1. monoclinic CrRbI₃ in C2/c, No. 15: r2SCAN+rVV10 density-of-states mass of the electrons 5.82 mₑ, electron mass in the lightest direction 1.52 mₑ, electrons' distance to the next band at their edge 2.11 eV, density-of-states mass of the holes 5.02 mₑ, hole mass in the lightest direction 2.58 mₑ, hole mass in the heaviest direction 10.63 mₑ
2. monoclinic KSbO₂ in C2/c, No. 15: r2SCAN meta-GGA density-of-states mass of the electrons 0.66 mₑ, electron mass in the lightest direction 0.53 mₑ, electron mass in the heaviest direction 0.97 mₑ, electrons' distance to the next band at their edge 1.75 eV, density-of-states mass of the holes 4.58 mₑ, hole mass in the lightest direction 0.87 mₑ